| Compound | Symmetry | Case | Theory | Remark | Result |
|---|---|---|---|---|---|
| Ni₅In | Cmmm, #65 | - | PET-OMat-S (machine-learned potential) | - | energy of formation -0.02 eV per atom |
| Sc₅Bi₄Se(100) | I4/mmm, #139 | d_slab = 8.3 Å | r2SCAN | - | density of states within about 0.2 eV of the Fermi level 0.452 states/eV per atom |
| Rh₃NiB₂ | C2/m, #12 | - | PBEsol | - | density of states within about 0.4 eV of the Fermi level 0.641 states/eV per atom; shear modulus (Hill average) 62.02 GPa; Young's modulus (Hill average) 171.9 GPa; Poisson's ratio (Hill average) 0.386; longitudinal speed of sound in a polycrystal 5.863 km/s; transverse speed of sound in a polycrystal 2.529 km/s |
| monoclinic germanium(IV) oxide(001) | - | d_slab = 4.4 Å | HISS | - | electron affinity 4.45 eV |
| Sn₄S₅(001) | I4/m, #87 | d_slab = 5.5 Å | HSE06 | - | calculated band gap 0.00 eV |
| Y₆MnSn₂ | - | (10-10) film, film thickness ~14 Å, plane indexed on the ordered lattice | HSE06 | - | net moment 0.00 μB per atom |
| SnGe₁₀Si | P3m1, #156 | Va_Ge× defect (site 9 of 10), 48-atom supercell, elemental reference states | PBEsol | doubtful | defect formation energy 1.92 eV |
| Ru₃AuAl₄ | Pmmm, #47 | Pd_Ru defect (14-fold site), 1-in-12 replacement | HSE06 | - | density of states within about 0.4 eV of the Fermi level 0.145 states/eV per atom |
| Si₆C₅Ge | Pm, #6 | N_C defect (site 3 of 5), 1-in-10 replacement | PET-MAD-S 1.6 (machine-learned potential) | - | substitution energy -0.05 eV |
| Y₂IrNi | Fm3̄m, #225 | Ca_Y defect, 1-in-16 replacement | BEEF-vdW | doubtful: it includes the strain energy of another functional's geometry | substitution energy 0.83 eV |
| Ni₂Cu₇ | P6̄2m, #189 | Pd_Cu defect (13-fold site), 14.3% Pd-doped | r2SCAN | - | density of states within about 0.4 eV of the Fermi level 0.701 states/eV per atom |
| LaYAl₂ | Fm3̄m, #225 | Y_La× defect, 32-atom supercell, elemental reference states | PBEsol | - | defect formation energy -0.05 eV |